Calculated properties

We ran HSE06 on r²SCAN geometries on an O atom (bonded to 1 In, 1 Ga and 2 Zn; to 1 Ga and 3 Zn without the defect; 3.28 Å from the defect) at an O vacancy holding one H (charge +1; as H on metal; the missing O was bonded to 1 In, 1 Ga and 2 Zn; nearest metals Zn at 1.6 Å, In at 2.0 Å, Ga at 2.5 Å, Zn at 3.1 Å and Zn at 3.3 Å) in amorphous In-Ga-Zn oxide (In:Ga:Zn = 1:1:2) (remark: such values missed their lab check; a learned potential made the glass; includes a lasting rearrangement of the glass) and found that its quadrupole coupling C_Q of ¹⁷O is -3.00 MHz.